rev-vdW-DF2 gives *CH2NH2 → *CH2 + *NH2 on the Al-terminated (10-11) facet of Ni2Al3 (remark: this method missed its lab check) an activation barrier from the adsorbed reactant of 1.39 eV.
TASK predicts that silicon substituting for indium near the interface of amorphous HfO2 on amorphous In3GaZn2O8 (0.4 Å from interface 2 in a-In3GaZn2O8, coordinated by 6 O) (remark: one site in one model; shallow levels aren't counted; includes a wider rearrangement of the stack) has a stable charge across the gap of amorphous In3GaZn2O8 of 1 e.
harmonic transition-state theory on RPBE//rev-vdW-DF2 gives the decomposition of surface-bound HCOOH to surface-bound CHOH and O on Mo(110) with 2.7 coadsorbed N(CH3)2 per nm² (lateral cell area: 1.12 nm²) (remark: the barrier may be too high, as the path starts above the reactants' lowest state; any barrier to entering the layer is left out) a log10 of the reaction probability per collision from the gas (300 °C, if the layer doesn't block it) of -2.3.
r²SCAN+rVV10 predicts that the reaction Zr-O-H* + LaCp3 → Zr-O-La(C5H5)2* + CpH (next cycle's ligand exchange; following O-H* + ZrCl4 → O-ZrCl3* + HCl and then O-ZrCl3* + H2O → O-ZrCl2(OH)* + HCl and then O-ZrCl2(OH)* + H2O → O-ZrCl(OH)2* + HCl and then O-ZrCl(OH)2* + H2O → O-Zr(OH)3* + HCl; the grafted Zr is bonded to one O and one OH of the surface) on SiO2(101) (α-cristobalite, 4.9 single silanols/nm²) (lateral cell size 1.63 nm²) has a H-C distance at the transition state (a bond that the reaction forms) of 1.35 Å, a La-O distance at the transition state (a bond that the reaction forms) of 2.41 Å, a O-H distance at the transition state (a bond that the reaction breaks) of 1.32 Å, a La-C distance at the transition state (a bond that the reaction breaks, shortest of 5) of 2.92 Å, a La-C distance at the transition state (a bond that the reaction breaks, longest of 5) of 3.03 Å and a lower bound on the transition state's imaginary frequency of 1113 cm-1.
DD-RSH-CAM predicts that a P-on-O substitution (P(O)) in zircon (ZrSiO4) (remark: this method missed its lab check on levels) has a zero phonon line (hole capture at charge -1) of 4.95 eV, a relaxation energy (hole capture at charge -1) of 0.93 eV, a mean phonon energy (hole capture at charge -1) of 76 meV, a lower bound on the Huang Rhys factor (hole capture at charge -1) of 12.2, a classical barrier to nonradiative capture (hole capture at charge -1) of 4.37 eV and an emission peak if radiative (hole capture at charge -1) of 4.02 eV.
LAK on r²SCAN geometries gives an O atom (bonded to 4 In at 2.05 to 2.39 Å) in amorphous In-Ga-Zn-O (In:Ga:Zn = 3:2:1) (non-defective cell, melt-quench realization 7) (remark: such values missed their lab check; a learned potential made the glass) a quadrupole coupling C_Q of ¹⁷O of -2.61 MHz.
LC-ωPBE-D3(BJ)/SMD//B3LYP-D4 gives the breaking of the Ta-O bond in a cluster model of Ta2O5, TaO(OH)2-OTaO(OH)2, on reaction with HF in the aqueous phase (1 M etchant, 3 more waters treated explicitly, bond from the metal to the incoming group forms first) (remark: this method missed its lab check; the metal has fewer neighbors than in many solids, so may react far more easily than its film; the metal may hold too few waters; ωB97M-V's barriers on metals are below measured ones; forms with a further bridge, which can be much lower, were left out) a Gibbs energy barrier at 25 °C (largest rise from the reactants or any minimum reached first) of 72.1 kJ/mol and a log10 of the Eyring rate per bond in s⁻¹ (25 °C, 1 mol/L of etchant) of 0.2.
LAK on r²SCAN geometries predicts that a Ga atom (bonded to 4 O; 2.82 Å from the defect) at an O vacancy holding two H (charge 0; as two H on metals; the missing O was bonded to 3 Ga; nearest metals Ga at 1.8 Å, Ga at 2.1 Å, Ga at 2.2 Å, Zn at 3.4 Å and Ga at 3.5 Å) in a-GaZnO (Ga:Zn = 2:1) (remark: such values missed their lab check; a learned potential made the glass; the sign means little, as η is near 1) has a quadrupole coupling C_Q of ⁷¹Ga of 5.3 MHz.
r²SCAN+rVV10 predicts that a single Al adatom on Ag(111) under 1.5% of biaxial tension has an energy change on exchange with a surface atom of -0.298 eV.
LC-ωPBE-D3(BJ)/SMD//B3LYP-D4 predicts that Si–Si hydrolysis of SiH(SiH3)F-SiH3 (silicon cluster model, aqueous, H3PO4-assisted) (3 extra explicit H2O, [etchant] = 1 M, associative pathway) (remark: this method missed its lab check; in ωB97M-V/SMD it lies below a neighboring minimum, so is no barrier from that side) has a Gibbs energy of the third transition state relative to the separated reactants (3 H transfers, 25 °C) of 108.6 kJ/mol.
PBEsol ΔSCF on r²SCAN+rVV10 geometries predicts that a surface Rh atom (bonded to 9 Rh, and to Cl of the adsorbate; level with the adsorbate-free surface's top heavy atom; one of 6 alike) beside intact adsorbed MoOCl4 on Rh(111) (clean surface) (adsorbate coverage of 1.01 per nm²) (remark: its lab check passed, but had no case like this; at best metastable, as a reacted form is lower) has a core-level Rh 3d5/2 binding energy (from the Fermi level, calibrated to one measured line) of 306.87 eV and a core-level Rh 3d5/2 binding-energy shift (relative to the substrate's own line) of -0.35 eV.
PBEsol ΔSCF on r²SCAN+rVV10 geometries gives a Hf atom (in C4H12HfN2; bonded to 2 N, and to 3 O of the surface) of the adsorbed product of the step O-H* + O-Hf(NMe2)3* → (O)2Hf(NMe2)2* + HNMe2 (earlier: Hf(NMe2)4 binds at O-H and loses NMe2 as HNMe2) on hydroxylated monoclinic HfO2(001), with 7.6 bridging OH per nm² (coverage 0.95 per nm²) (remark: its lab check passed, but had no case like this; its calibration, in a metal, may not carry over; the product may have lower forms; less sure for a transition metal in a compound) a core-level Hf 4f7/2 binding energy (from the vacuum level of the adsorbate-free surface, calibrated to one measured line) of 20.56 eV.
HSE06 on r²SCAN geometries predicts that an O atom (of a hydroxyl; neighbours Ga at 1.96 Å (which has 6 O), Zn at 2.07 Å (4 O); H at 0.970 Å; 0.97 Å from the defect) at interstitial H (charge -1; as a hydroxyl; nearest metals Ga at 2.4 Å, Ga at 2.6 Å, Zn at 2.6 Å, Zn at 2.8 Å and Zn at 3.0 Å) in a-GaZnO (Ga:Zn = 1:2) (remark: such values missed their lab check; a learned potential made the glass; metals trap two of the electrons, and in HSE06 such forms are almost never as stable as charge +1) has a quadrupole coupling C_Q of ¹⁷O of -6.18 MHz and a field-gradient asymmetry η of 0.34.
PBEsol ΔSCF on r²SCAN+rVV10 geometries gives a Cl atom (in Cl5Si2; bonded to Si; one of 5 alike) of the adsorbed product of the step O-H* + Si2Cl6 → O-Si(SiCl3)Cl2* + HCl (SiCl3 = trichlorosilyl) on hydroxylated rutile SnO2(110), 4.7 OH_t and 4.7 OH_b per nm² (adsorbate coverage of 0.78 per nm²) (remark: its lab check passed, but had no case like this; the product may have lower forms) a core-level Cl 2p3/2 binding energy (from the vacuum level of the adsorbate-free surface, calibrated to one measured line) of 205.13 eV.
r²SCAN predicts that Ta substitutional for Si at the C11b WSi2 (211) twin boundary (one segregated atom for every 0.85 nm² of boundary) (remark: not checked against measurements) has a segregation energy from a substitutional site in bulk WSi2 (negative if bound) (most stable site) of -3.10 eV.
LDA on r²SCAN+rVV10 geometries gives a shorted capacitor of polar (Pca21) Hf0.5Zr0.5O2 (001) between Mo(111) electrodes (8 cation planes thick, ordered alloy, bcc Mo strained to fit the film, abrupt single-domain model, polarization counted from cubic fluorite) (remark: the same calculation in r2SCAN+rVV10 missed its lab check; the electrode is strained by up to 6.3%; an electrode reconstructed; includes any change in the interface's bonding) a change in the electron barrier on polarization switching (pointing away from the electrode minus toward it) of -1.02 eV.
RPBE ΔSCF on r²SCAN+rVV10 geometries predicts that a C atom (bonded to 3 C and Pt) of intact adsorbed Pt(MeCp)Me3 on bare Co(0001) (coverage 1.19 per nm²) (remark: not checked against measurements; at best metastable, as a reacted form is lower) has a core-level C 1s binding-energy shift (relative to C bonded to 3 C and Pt in gaseous Pt(MeCp)Me3, after adding the adsorbate-free surface's work function) of -0.58 eV.
harmonic transition-state theory on optB88-vdW//rev-vdW-DF2 predicts that the reaction Ru(acac)2(CO)2* + O* → Ru(acac)(CO)2* + CH3C(O)2CHC(CH3)O* on Ru(0001) (acac: acetylacetonate) (remark: the same calculation in rev-vdW-DF2 missed its lab check on barriers; a ligand is bound by another atom than usual; only an estimate, as no saddle converged) has a log10 of the backward rate constant in s⁻¹ (300 °C, per site at unit coverages) of 2.7.
transition-state theory with Eckart tunneling on ωB97M-V//ωB97X-D3(BJ) gives the gas-phase formation of MoClI3 and SiCl3I from MoI4 and SiCl4 via ligand exchange (remark: not checked against measurements) a log10 of the rate constant in cm³ molecule⁻¹ s⁻¹ (100 °C, high-pressure limit) of -30.4, a log10 of the rate constant in cm³ molecule⁻¹ s⁻¹ (200 °C, high-pressure limit) of -27.1, a log10 of the rate constant in cm³ molecule⁻¹ s⁻¹ (300 °C, high-pressure limit) of -24.9 and a log10 of the rate constant in cm³ molecule⁻¹ s⁻¹ (400 °C, high-pressure limit) of -23.3.
rev-vdW-DF2 gives the band of the O-H stretch of weakly hydrogen-bonded OH bonded to two Al (the lower in wavenumber of 2 such; one mode per cell) at the reacting site before the step O-SiMe3* + TiCl4 → O-TiCl3* + SiMe3Cl (earlier: SiMe3(NMe2) binds at O-H and loses NMe2 as HNMe2) on hydroxyl-terminated α-Al2O3(0001) (15.3 μ-OH/nm²) (A_cell = 1.4 nm²) (remark: such values missed their lab check in r2SCAN+rVV10) a harmonic wavenumber of 3719 cm-1.
r²SCAN predicts that a F-on-O substitution (F(O)) in orthorhombic lead zirconate in No. 55 (at the 4g position coordinated by 2 Zr and 1 Pb atoms, mean bond length 2.21 Å) (remark: this charge state isn't settled) has a Bader charge of the F atom (defect charge -3) of -0.86 e.
DD-r²SCAN predicts that Cl on O's site in Cu2O in Pn-3m (net spin 1 μB at charge 0 and 0 μB at charge -1, in a metastable form at charge -1) (remark: it has rearranged away from the named sites; one charge is never the lowest (negative U)) has a mass-weighted displacement ΔQ between the charge states (0/-1) of 5.03 amu^½ Å and a largest displacement of an atom between the charge states (0/-1) of 0.49 Å.
HSE predicts that a pair made of a S-on-O substitution and a Li-on-Ga substitution (S(O)–Li(Ga)) in β-gallium oxide in No. 12 (charge +1, spin 1/2, on the Ga site with 4 O at a mean 1.84 Å and the O site with 3 Ga at a mean 1.91 Å, about C1 symmetry, nucleus: O with 3 Ga at 1.84 to 1.90 Å, 3.22 Å from the atom with the most spin) (remark: this charge is never the stable one) has a net p spin on the atom (in its PAW sphere) of 0.015 electrons.
HSE gives an Ag-on-Li substitution (Ag(Li)) in rhombohedral lithium niobate in No. 161 (remark: a further charge may be stable) a highest stable charge of 4 e and a lowest stable charge of 0.00 e.